post-reactive complex in the gas-phase abstraction reaction of ReF6 with SiCl3 to give ReF5 and SiCl3F, triplet by PW6B95-D3(BJ)//ωB97X-D3(BJ) (remark: not checked against measurements; strong spin-orbit coupling is left out) -> ΔH_298 with respect to the isolated reactants -300.9 kJ/mol